Simulation summary

Calculations on an O atom (bonded to 3 In and 1 Zn; 2.25 Å from the defect) at interstitial H (charge -1; as H on metal; nearest metals In at 1.7 Å, In at 2.5 Å, In at 3.1 Å, In at 3.3 Å and In at 3.4 Å) in amorphous indium zinc oxide with an atomic In:Zn ratio of 5:1 with r2SCAN meta-GGA (remark: such values missed their lab check; a learned potential made the glass; usually not the lowest form at this charge; includes a lasting rearrangement of the glass) yield a quadrupole coupling C_Q of ¹⁷O of 3.80 MHz and a field-gradient asymmetry η of 0.77.